DFT results

According to MVS, TiRuAl2 in F-43m (+0.75% biaxial strain in the (111) plane) has a directional harmonic mean hole mass ⟨1/mh*⟩⁻¹ of 0.615 m_e.
At the DFT-r2SCAN level, Ag2CuAl5 in #65 (biaxial ε∥ = -2.25%, (010) plane) shows a theoretical bandgap of 0.0 eV.
At the rSCAN level, Ni2AuSn2 in #156 (remark: doubtful: it includes the strain energy of another functional's geometry) shows an E_form of -0.2 eV/atom.
According to DFT-PBEsol, ordered In0.25Sc0.75N in #160 (biaxial ε∥ = +2.4%, (0001) plane) has a conduction-band effective mass of 0.29 m_e.